First-principles data

* one additional Cl atom incorporated in an amorphous Ti₃₅Si₂₂N₄₃ matrix, in one cell, at the highest saddle of the easiest endless path, with nearby atoms Ti 2.28, Si 2.48, Ti 2.53, N 2.55, N 2.60, Ti 2.63, Ti 2.68 Å away, without zero-point energy: RPBE on rescaled r2SCAN geometries (remark: not checked against measurements; the glass itself settled at a site, which makes this unsure; a most stable site has a host atom moved to another place, and a lower one may have been missed; for H in metallic glasses such barriers are mostly above the measured ones; a learned potential made the glass) diffusivity activation energy (Ea) 4.42 eV
* Ta on W's site beside an adatom of H in free-standing monolayer 2H-WS2: DFT-HSE06 (remark: the same atoms are lower as another defect; such sites, shapes and spins missed their lab check) total spin magnetization for charge state 0 0.0 μB, nearest-neighbor distance of the Ta atom (to S) in the 0 charge state 2.42 angstrom, atomic charge of Ta by Bader partitioning, total charge 0 1.82 e, nearest-neighbor distance of the H atom (to S) in the 0 charge state 1.35 angstrom, h_H above the outer atomic plane (q = 0) 1.25 angstrom, atomic charge of H by Bader partitioning, total charge 0 0.09 e
* amorphous In-Ga-Zn oxide (In:Ga:Zn = 3:1:2), interstitial H (charge 0; as H on metal; nearest metals Zn at 1.8 Å, In at 2.3 Å, In at 2.8 Å, Zn at 3.0 Å and Ga at 3.1 Å): LAK on r2SCAN geometries (remark: not checked against measurements; a learned potential made the glass; the structure isn't a minimum in HSE06; this form is never the stable one in HSE06) rms width of the whole ESR spectrum from In, Ga and H hyperfine coupling 24.2 mT, overall ESR hyperfine broadening from In, Ga and H nuclei (standard deviation σ, single dominant nucleus excluded) 16.0 mT, normalized participation ratio of the spin density (~170-atom cell) 0.029
* reaction SiI* + H* → HI* + Si* on Si-terminated tetragonal MoSi2(112) precovered with 7.3 Si per nm², A = 1.24 nm²: rev-vdW-DF2 (remark: this method missed its lab check on clean surfaces' barriers; the search may have missed a lower arrangement of the layer; only an estimate, as no saddle converged; the clean surface's value is doubtful) coverage-induced shift of the transition-state energy from its clean-surface value, both relative to the gas phase 1.42 eV